## orthorhombic Lu4O5 [I2_12_12_1, No. 24]
r²SCAN results
calculated electronic band gap: 0.46 eV

## monoclinic FeZrO4 [Pc, No. 7]
r2SCAN+U results
calculated electronic band gap: 0.94 eV

## Mo2O2BrCl5 [Pc]
r2SCAN+U+rVV10 results
calculated electronic band gap: 1.05 eV

## tetragonal Co2FeRuS5 [I-4m2, No. 119]
r2SCAN+rVV10 results
calculated electronic band gap: 0.00 eV

## rhombohedral NiTh5N4 [R3m, No. 160]
r²SCAN results
calculated electronic band gap: 0.00 eV

## CaCd2Cl6 [C2/m]
HSE results
calculated electronic band gap: 5.24 eV

## orthorhombic BiFe12O19 [Ama2, No. 40]
r2SCAN+U results
calculated electronic band gap: 0.00 eV

## Ti7B12 [Immm]
r²SCAN results
calculated electronic band gap: 0.00 eV

## GeS2 [F222]
HSE results
calculated electronic band gap: 3.74 eV
experiment: GeS2 (phase not stated): band gap 3.4 eV

## monoclinic ZnZrTe3 [C2/m, No. 12]
r2SCAN+rVV10 results
calculated electronic band gap: 0.00 eV

## hexagonal BaY2MnHPO2F2 [P6_3mc, No. 186]
r²SCAN results
calculated electronic band gap: 1.15 eV

## orthorhombic CdNiRhO4 [Imma, No. 74]
r2SCAN+U results
calculated electronic band gap: 0.00 eV